compound & symmetry & case & theory & coherence fraction κ$_{C}$/κ$_{L}$ at 300 K (MLIP, BTE) [%] & fraction of the scattering of heat-carrying phonons arising from four-phonon (4ph) processes at 300 K in a Boltzmann transport calculation with a machine learning interatomic potential (MLIP) [%] & cutoff MFP giving half of the total lattice thermal conductivity at 300 K by the BTE with a machine-learned force field [nm] \\
\hline
CaZnPt$_{2}$O$_{6}$ & C2/m & temperature: 300 & Boltzmann equation in PET-MAD, on a structure that the potential relaxed and DFT didn't & 3 & 7 & 46.2 \\